1. gas-phase ion-pair formation e⁻ + Al(C5Me5)Me → AlMe⁺ + C5Me5⁻ + e⁻: PBE0-D3(BJ)//ωB97X-D3(BJ) (remark: not checked against measurements) 0 K thermochemical threshold energy 8.42 eV
2. the gas-phase dissociative electron attachment e⁻ + CrCp → Cr + Cp⁻: PBE0-D3(BJ)//ωB97X-D3(BJ) (remark: not checked against measurements) 0 K thermochemical threshold energy 0.54 eV